Simulation summary

| Formula | System | Theory | Remark | Shortest bond from adsorbate Si to surface Cu [Å] |
|---|---|---|---|---|
| SiH₃Cl on clean Cu(111) | coverage 1.14 per nm², intact | RPBE | at best metastable, as a reacted form is lower in r2SCAN+rVV10 | 2.42 |